PET-MAD-S 1.6 (machine-learned potential) run on ordered Ga0.2Al0.8N (space group I4/m, No. 87), -4.5% [100] uniaxial strain finished: E(ε) − E(0) = 21.71 meV atom⁻¹, applied uniaxial stress (σ > 0 for tension) = -19.50 GPa
PET-MAD-S 1.6 (machine-learned potential) run on Y-Pd-In compound Y3PdIn5 (space group P-62m, No. 189), +1.5% [1-100] uniaxial strain finished: E(ε) − E(0) = 1.536 meV atom⁻¹, applied uniaxial stress (σ > 0 for tension) = 1.422 GPa
DFT-PBEsol run on Ga6AlPSb6 (space group Imm2, No. 44), -1% (001) biaxial strain finished: E(ε) − E(0) = 1.564 meV atom⁻¹, ⟨σ∥⟩ (tension positive) = -0.933 GPa
PET-OMat-S (machine-learned potential) run on BaSrZrTaO6 (space group P4/nmm), +1.5% shear strain between [001] and [110] finished: E(ε) − E(0) = 0.566 meV atom⁻¹, shearing stress (τ) = 0.834 GPa
PET-OMat-S (machine-learned potential) run on SrCoPdO6 (strontium cobalt palladium oxide) (space group P-31m, No. 162), uniaxial [0001] strain of +2%, laterally clamped finished: E(ε) − E(0) = 1.664 meV atom⁻¹, applied uniaxial stress (σ > 0 for tension) = 2.095 GPa
MACE-MPA-0 (machine-learned potential) run on HfOSe (space group P4/nmm, No. 129), -2.25% (110) biaxial strain finished: E(ε) − E(0) = 16.66 meV atom⁻¹, ⟨σ∥⟩ (tension positive) = -8.501 GPa
HISS run on ScTe (space group P63/mmc), +1.5% biaxial strain in the (10-10) plane, other dimensions held finished: E(ε) − E(0) = 5.699 meV atom⁻¹, ⟨σ∥⟩ (tension positive) = 2.320 GPa
SevenNet-l3i5 (machine-learned potential) run on Pb2Y2ZnW2O12 (space group R-3), +0.5% biaxial strain in the (0001) plane finished: E(ε) − E(0) = 0.506 meV atom⁻¹, ⟨σ∥⟩ (tension positive) = 1.206 GPa
EAM (force field) run on Co3Al2 (space group R-3m), +1.6% uniaxial strain along [0001], other dimensions held finished: E(ε) − E(0) = 1.830 meV atom⁻¹, applied uniaxial stress (σ > 0 for tension) = 2.597 GPa
DFT-r2SCAN run on NaSbS2 (space group C2/m), +3% biaxial strain in the (001) plane (remark: doubtful) finished: E(ε) − E(0) = 10.32 meV atom⁻¹
DFT-r2SCAN run on Ti3VCrN5 (titanium vanadium chromium nitride) (space group R3m, No. 160), -1% (0001) biaxial strain (remark: doubtful) finished: E(ε) − E(0) = 3.168 meV atom⁻¹, ⟨σ∥⟩ (tension positive) = -5.775 GPa
DFT-PBEsol run on NaCl (sodium chloride) (space group R3m, No. 160), +3% (11-20) biaxial strain finished: E(ε) − E(0) = 1.930 meV atom⁻¹, ⟨σ∥⟩ (tension positive) = 0.512 GPa